rVV10 run on TiMnFePt (space group F-43m), +2.25% biaxial strain in the (001) plane finished: net magnetic moment μ = 1.25 μB/atom